Calculated properties

Task: estimate the VASP (RPBE) result for Pt on Ru(0001) at 10000 Pa and 300 °C (remark: counted from water less hydrogen).
Answer: energy of O* 1.92 eV

Q: What does DFT (r2SCAN) give for LaPt₃B [P4mm, no. 99]?
A: The volume per atom is 17 Å3/atom.

Q: What does hybrid DFT (HSE06) give for tetragonal TaO(PO₄)?
A: The theoretical E_g^dir is 5.99 eV.

Q: What does hybrid DFT (HSE06) give for Pb₂LuNbO₆ [R3, no. 146]?
A: The theoretical bandgap is 4.0 eV.